Simulation summary

disordered RuO2 adlayer on Ru(0001) with surface OH coverage of 3.8 per nm² (model of native RuOx on Ru), reaction O-H* + Mo(NtBu)2(NMe2)2 → O-Mo(NtBu)(NHtBu)(NMe2)2* (Mo(NtBu)2(NMe2)2 = bis(tert-butylimido)bis(dimethylamido)molybdenum), lateral cell area: 1.57 nm² | optB88-vdW//r2SCAN+rVV10 (remark: r2SCAN+rVV10 missed its lab check on barriers; a structure isn't fully relaxed; includes a change of the surface's moments; its electronic state is in doubt; one patch of a glass that a learned potential made) | activation barrier relative to the adsorbed state 0.86 eV
Ru (0001), bare, reaction CH3S* + H2 → MeSH + H* at a full inhibitor layer of methanethiol (bound by MeSH → CH3S* + ½ H2; 6.3 per nm²), lateral cell area: 1.57 nm² | r2SCAN+rVV10 (remark: this method missed its lab check on layers' densities and losses) | activation barrier relative to the adsorbed state 0.69 eV | ΔE‡ relative to the separated reactants 0.59 eV | maximum activation energy from any minimum along the reaction path 1.00 eV | ΔE_rxn (separated reactants → adsorbed products) 0.28 eV | reaction energy from the separated reactants to the separated products 1.38 eV | ΔE_des (gaseous product) 1.10 eV
TiN(111), with a full layer of O in the places of the next N, and H on one O in three, carrying the product of Ru(chd)(CO)3 → Ru(chd)(CO)2* + CO, reaction Ru(chd)(CO)2* + H2 → Ru(chd)(CO)(H2)* + CO, lateral cell area: 0.93 nm² | rev-vdW-DF2//r2SCAN+rVV10 (remark: not checked against measurements; the ligand could probably leave far faster unaided; the saddle may be that of another motion) | activation barrier relative to the adsorbed state 1.69 eV | ΔE‡ relative to the separated reactants 1.57 eV | maximum activation energy from any minimum along the reaction path 1.73 eV
amorphous Al2O3 with 7.2×10¹⁴ OH/cm², reaction C4H11O3Si* + H2 → Si(nBu)(OH)3 + H* at a full inhibitor layer of butyltrihydroxysilane (bound by Si(nBu)(OH)3 + OH* → SiC4H11O3* + H2O; 3.6 per nm²), lateral cell area: 1.11 nm² | rev-vdW-DF2//r2SCAN+rVV10 (remark: r2SCAN+rVV10 missed its lab check on layers' densities and losses; one patch of a glass that a learned potential made; the slab has a lower form) | activation barrier relative to the adsorbed state 2.19 eV | ΔE‡ relative to the separated reactants 2.17 eV | ΔE_rxn (separated reactants → adsorbed products) 1.67 eV | reaction energy from the separated reactants to the separated products 2.79 eV | ΔE_des (gaseous product) 1.12 eV
Cu(100), with half a layer of Cl in fourfold hollows (c(2×2)), reaction Mo(CO)6 → Mo(CO)5* + CO* (and then CO leaves to the gas), 1.01 nm² cell | RPBE//r2SCAN+rVV10 (remark: r2SCAN+rVV10 missed its lab check on barriers) | activation barrier relative to the adsorbed state 1.79 eV | ΔE‡ relative to the separated reactants 2.05 eV
a-HfO2 at 6.7 OH nm⁻² with surface-bound O-MoH(C5H5)2* from the Cp2MoH2 + O-H* step with H2 elimination, reaction MoH(C5H5)2* + H2 → MoH2(C5H5)* + CpH, lateral cell area: 1.19 nm² | optB88-vdW//r2SCAN+rVV10 (remark: not checked against measurements; a lower path may exist; one patch of a glass that a learned potential made; the reference surface relaxed to a lower form) | activation barrier relative to the adsorbed state 1.84 eV | ΔE‡ relative to the separated reactants 1.69 eV
Si(100)-(2×1) surface with one OH and one H per dimer and all OH groups aligned on one side of the row, reaction Si-H* + Hf(NEtMe)4 → Si-Hf(NEtMe)3* + HNEtMe (Hf(NEtMe)4 = tetrakis(ethylmethylamido)hafnium), lateral cell area: 1.18 nm² | optB88-vdW//r2SCAN+rVV10 (remark: r2SCAN+rVV10 missed its lab check on barriers; crowded by its periodic images) | activation barrier relative to the adsorbed state 1.07 eV | ΔE‡ relative to the separated reactants -0.43 eV
a-SiO2 with 4.1 F/nm², reaction RuCp2 → Ru(C5H5)* + C5H5* (opening one of the surface's Si-O bonds; RuCp2 = bis(cyclopentadienyl)ruthenium), lateral cell area: 1.45 nm² | r2SCAN+rVV10 (remark: this method missed its lab check on barriers; one patch of a glass that a learned potential made; the slab has a lower form) | activation barrier relative to the adsorbed state 3.41 eV | ΔE‡ relative to the separated reactants 2.79 eV
(2×1)-reconstructed Si0.5Ge0.5(100) with each dimer atom capped by one H, reaction Ge-H* + Ru(tmm)(CO)3 → Ge-Ru(CO)3(tmm·H)* (Ru(tmm)(CO)3 = tricarbonyl(trimethylenemethane)ruthenium), lateral cell area: 1.22 nm² | optB88-vdW//r2SCAN+rVV10 (remark: r2SCAN+rVV10 missed its lab check on barriers; a higher saddle may lie on the way; an unconfirmed saddle; one random arrangement of the alloy) | activation barrier relative to the adsorbed state 1.40 eV | ΔE‡ relative to the separated reactants 0.85 eV
non-crystalline Si3N4 with 4.3 surface NH2 and 4.3 surface NH per square nanometer, reaction C4H11O3Si* + H2 → Si(nBu)(OH)3 + H* at a full inhibitor layer of butyltrihydroxysilane (bound by Si(nBu)(OH)3 + NH2* → SiC4H11O3* + NH3; 3.4 per nm²), lateral cell area: 1.16 nm² | rev-vdW-DF2//r2SCAN+rVV10 (remark: r2SCAN+rVV10 missed its lab check on layers' densities and losses; its edge-sharing tetrahedra may be unusually reactive; one patch of a glass that a learned potential made; the slab has a lower form) | activation barrier relative to the adsorbed state 2.80 eV | ΔE‡ relative to the separated reactants 2.77 eV | ΔE_rxn (separated reactants → adsorbed products) 1.27 eV | reaction energy from the separated reactants to the separated products 2.35 eV | ΔE_des (gaseous product) 1.08 eV
W (110), bare, reaction C11H26NSi* → C8H17* + C3H9NSi* at a full inhibitor layer of (dimethylamino)dimethyl(octyl)silane (bound by SiMe2(nOct)(NMe2) → SiC11H26N* + CH3*; 1.3 per nm²), lateral cell area: 1.48 nm² | RPBE//r2SCAN+rVV10 (remark: r2SCAN+rVV10 missed its lab check on layers' densities and losses; an unconfirmed saddle; the saddle may be that of another motion) | ΔE‡ 0.47 eV